{"formula": "BaCdOSe", "sg": "P63mc", "case": "In substituting for Cd, 1 in 8", "xc": "r2SCAN", "substitutional energy [eV]": 0.9}
{"formula": "InGeTe", "sg": "R-3m", "case": "Al substituting for In, 1 in 8", "xc": "HSE06+D3(BJ)", "substitutional energy [eV]": -0.3}
{"formula": "tetragonal Rh3BSn", "sg": "No. 140", "case": "antimony atom occupying a tin lattice site, 1 in every 6 substituted", "xc": "r2SCAN", "substitutional energy [eV]": 0.4}
{"formula": "GaAlS3", "sg": "R32", "case": "P substituting for S (site 1 of 2), 1 in 24", "xc": "AM05", "remark": "doubtful: it includes the strain energy of another functional's geometry", "substitutional energy [eV]": 2.2}
{"formula": "K2PbZrTe4", "sg": "P2/m", "case": "Lu substituting for Zr, 1 in 4", "xc": "AM05", "remark": "doubtful: it includes the strain energy of another functional's geometry", "substitutional energy [eV]": -0.7}
{"formula": "VIr3", "sg": "Pm-3m", "case": "Pt substituting for V, 1 in 8", "xc": "rev-vdW-DF2", "remark": "doubtful: it includes the strain energy of another functional's geometry", "substitutional energy [eV]": 2.4}
{"formula": "monoclinic In8Te3Se3S2", "sg": "No. 6", "case": "zinc atom occupying an indium lattice site (site 7 of 8), 1 in every 16 substituted", "xc": "HSE06+D3(BJ)", "remark": "doubtful: it includes the strain energy of another functional's geometry", "substitutional energy [eV]": 0.8}
{"formula": "orthorhombic Co5B2P", "sg": "No. 69", "case": "palladium atom occupying a cobalt lattice site (4-fold site), 1 in every 20 substituted", "xc": "HSE06", "remark": "doubtful: it includes the strain energy of another functional's geometry", "substitutional energy [eV]": 0.3}
{"formula": "monoclinic Zn3SbI3", "sg": "No. 6", "case": "germanium atom occupying an antimony lattice site, 1 in every 4 substituted", "xc": "vdW-DF-cx", "remark": "doubtful: it includes the strain energy of another functional's geometry", "substitutional energy [eV]": 0.7}
{"formula": "Ca4O3F2", "sg": "C2/m", "case": "N substituting for O (6-fold site), 1 in 9", "xc": "r2SCAN", "substitutional energy [eV]": 5.6}
{"formula": "tetragonal MgTiPdIn", "sg": "No. 99", "case": "germanium atom occupying an indium lattice site, 1 in every 8 substituted", "xc": "PBEsol", "substitutional energy [eV]": -0.2}
{"formula": "tetragonal LaPd4Ge2", "sg": "No. 136", "case": "aluminum atom occupying a germanium lattice site, 1 in every 8 substituted", "xc": "HSE06", "substitutional energy [eV]": -0.2}
{"formula": "tetragonal Ru6CoCuAl8", "sg": "No. 123", "case": "gold atom occupying a cobalt lattice site, 1 in every 4 substituted", "xc": "HSE06", "substitutional energy [eV]": -0.7}
{"formula": "monoclinic NbMo3S3Se5", "sg": "No. 8", "case": "bismuth atom occupying a sulfur lattice site (next to 2 Mo and 1 Nb), 1 in every 6 substituted", "xc": "optB88-vdW", "remark": "doubtful: it includes the strain energy of another functional's geometry", "substitutional energy [eV]": 2.3}
{"formula": "HfCu4Zn4", "sg": "I4/mmm", "case": "Ga substituting for Zn, 1 in 12", "xc": "LDA", "remark": "doubtful: it includes the strain energy of another functional's geometry", "substitutional energy [eV]": -0.1}
{"formula": "tetragonal Sr2Pt4AlGe3", "sg": "No. 115", "case": "indium atom occupying a germanium lattice site (4-fold site), 1 in every 12 substituted", "xc": "OFR2", "remark": "doubtful: it includes the strain energy of another functional's geometry", "substitutional energy [eV]": 0.2}
{"formula": "tetragonal Ru2PtNiAl4", "sg": "No. 99", "case": "indium atom occupying a ruthenium lattice site (14-fold site), 1 in every 8 substituted", "xc": "r2SCAN", "substitutional energy [eV]": 1.8}
{"formula": "hP12-tungsten diboride", "case": "sulfur atom occupying a boron lattice site (site 3 of 3), 1 in every 32 substituted", "xc": "PBEsol", "substitutional energy [eV]": 2.8}
{"formula": "BaNb2O6", "sg": "Pbam", "case": "Ir substituting for Nb, 1 in 8", "xc": "HSE06", "substitutional energy [eV]": 8.5}
{"formula": "Nb3B4", "sg": "C2/m", "case": "Se substituting for B (9-fold site), 1 in 20", "xc": "r2SCAN-L", "remark": "doubtful: it includes the strain energy of another functional's geometry", "substitutional energy [eV]": 5.0}
{"formula": "cubic Ta2WMo", "sg": "No. 225", "case": "vanadium atom occupying a molybdenum lattice site, 1 in every 8 substituted", "xc": "r2SCAN", "substitutional energy [eV]": 0.4}
{"formula": "orthorhombic Ti3NbGe8", "sg": "No. 21", "case": "vanadium atom occupying a niobium lattice site, 1 in every 4 substituted", "xc": "optB88-vdW", "remark": "doubtful: it includes the strain energy of another functional's geometry", "substitutional energy [eV]": 0.6}
{"formula": "tetragonal Ti2FePt", "sg": "No. 123", "case": "tantalum atom occupying a titanium lattice site, 1 in every 16 substituted", "xc": "HSE06", "remark": "doubtful: it includes the strain energy of another functional's geometry", "substitutional energy [eV]": 0.6}
{"formula": "tetragonal TaNi6In", "sg": "No. 123", "case": "silver atom occupying a nickel lattice site (next to 2 In, 8 Ni and 2 Ta), 1 in every 24 substituted", "xc": "MACE-MPA-0 (machine-learned potential)", "substitutional energy [eV]": 1.3}
{"formula": "TaSn3S7Se", "sg": "P3m1", "case": "Sb substituting for Ta, 1 in 4", "xc": "HSE06+D3(BJ)", "remark": "doubtful: it includes the strain energy of another functional's geometry", "substitutional energy [eV]": 1.7}
{"formula": "V6IrNi", "sg": "Pm-3", "case": "Cu substituting for Ir, 1 in 4", "xc": "MACE-MPA-0 (machine-learned potential)", "substitutional energy [eV]": 2.4}
{"formula": "tetragonal WMoRhAl5", "sg": "No. 123", "case": "cadmium atom occupying an aluminum lattice site (next to 6 Al, 2 Mo, 2 Rh and 2 W), 1 in every 20 substituted", "xc": "r2SCAN-L", "remark": "doubtful: it includes the strain energy of another functional's geometry", "substitutional energy [eV]": 1.6}
{"formula": "monoclinic ScCoTiSi2", "sg": "No. 12", "case": "iron atom occupying a cobalt lattice site, 1 in every 6 substituted", "xc": "PET-OMat-S (machine-learned potential)", "substitutional energy [eV]": 0.3}
{"formula": "rhombohedral Ti6NbMoC4", "sg": "No. 160", "case": "hafnium atom occupying a titanium lattice site (site 1 of 2), 1 in every 12 substituted", "xc": "SevenNet-l3i5 (machine-learned potential)", "substitutional energy [eV]": 0.1}
{"formula": "trigonal Hf3Ir2CuAl3", "sg": "No. 157", "case": "indium atom occupying an iridium lattice site, 1 in every 6 substituted", "xc": "BEEF-vdW", "substitutional energy [eV]": 2.9}
{"formula": "CrB-type nickel monoboride", "case": "selenium atom occupying a boron lattice site, 1 in every 12 substituted", "xc": "r2SCAN", "substitutional energy [eV]": 4.5}
{"formula": "tetragonal Cu3AsS4", "case": "gold atom occupying an arsenic lattice site, 1 in every 4 substituted", "xc": "PBEsol", "substitutional energy [eV]": 0.9}